compound & case & theory & remark & result \\
\hline
an isolated pair of neutral H and Te atoms & lowest electronic state found, the interaction energy over the bare nuclei's repulsion & scalar-relativistic r2SCAN & not checked against measurements & screening function at r = 0.05 Å 0.647; screening function at r = 0.07 Å 0.565; screening function at r = 0.1 Å 0.469; screening function at r = 0.125 Å 0.405; screening function at r = 0.15 Å 0.355; screening function at r = 0.2 Å 0.283 \\
two-atom system of uncharged Al and Nb in free space & screened-to-unscreened ratio of the internuclear potential, for the lowest state found & scalar-relativistic r2SCAN & not checked against measurements & screening function at r = 1.8 Å 0.000608; screening function at r = 2 Å 2.48e-05; screening function at r = 2.2 Å -0.000411; screening function at r = 2.4 Å -0.000647 \\
two-atom system of uncharged Xe and Cs in free space & screened-to-unscreened ratio of the internuclear potential, for the lowest state found & scalar-relativistic r2SCAN & not checked against measurements & screening function at r = 0.35 Å 0.0859; screening function at r = 0.4 Å 0.0683; screening function at r = 0.45 Å 0.0551; screening function at r = 0.5 Å 0.0448; screening function at r = 0.6 Å 0.0297; screening function at r = 0.7 Å 0.0211 \\
two-atom system of uncharged Ne and Hg in free space & screened-to-unscreened ratio of the internuclear potential, for the lowest state found & scalar-relativistic r2SCAN & not checked against measurements & screening function at r = 2 Å 0.000324; screening function at r = 2.2 Å 0.000170; screening function at r = 2.4 Å 8.79e-05; screening function at r = 2.6 Å 4.33e-05; screening function at r = 2.8 Å 1.93e-05; screening function at r = 3 Å 6.88e-06 \\